Computed values

formula & system & functional & remark & ferroelectric switching energy barrier [meV per formula unit] \\
\hline
wurtzite GaN with Gd on 16.7% of the cation sites & stress-free, one quasi-random Ga40Gd8N48 cell, lowest unconstrained path found for polarization reversal in 48 formula units & r2SCAN+rVV10 & not checked against measurements & 90.2 \\